DFT results

hexagonal AuIn in P63/mmc, substitutional lead on the indium site (PbIn), 1 of 16 replaced
functional: r2SCAN+SOC
remark: doubtful: it includes the strain energy of another functional's geometry
energy of substitution: 0.46 eV

NbTi5C6 in C2/m, (010) surface, 4.6 Å film
functional: r²SCAN
WF: 3.96 eV